Simulation summary

| compound | space group | system | method | remark | result |
|---|---|---|---|---|---|
| Hf3Co2CuInSb2 | Imm2 | (141) surface, no spin | DFT-r2SCAN | may be polar | surface formation energy 2.08 J/m2 |
| CuAg5 | P-62m | (0001) surface | the study of adsorption in HSE06+D4 (starting from r2SCAN's structures) | - | hydrogen adsorption energy E_ads at the HSE06-D4 level -0.09 eV; E_ads of CO (HSE06+D4) -0.85 eV; HSE06-D4 adsorption energy of H relative to that of CO 0.75 eV |
| orthorhombic NbAsO₄ | Pnma, #62 | ion: O, by: vacancy, directions: 1 | r2SCAN+D4 (on a learned potential's structures, which DFT didn't relax again where its forces were small, with any size correction from that potential's own relaxations) | here with no correction for the supercell's size | activation energy for oxygen migration by the vacancy mechanism along the most favourable path 1.32 eV |
| triclinic La₁₆Ir₁₅SbO₄₈ | P1̄, #2 | - | r2SCANh | - | density 9.73 g/cm3; decomposition energy (negative if stable) 78 meV/atom |
| orthorhombic MnGeO₄ | Cmmm, #65 | - | r2SCAN+rVV10 | - | calculated band-gap energy 1.41 eV |
| Sr3Sc2Si3O12 | Ia-3d | - | DFT-r2SCAN | - | total magnetic moment per atom 0.00 μB/atom |
| YRu2Al2B | P4/mmm | - | DFT-r2SCAN | - | volume per atom 15.8 Å³/atom |
| cubic CoTe₃ (301) | Im3̄, #204 | - | r2SCAN+rVV10 | perhaps lowered by a distortion | surface formation energy 0.36 J/m2 |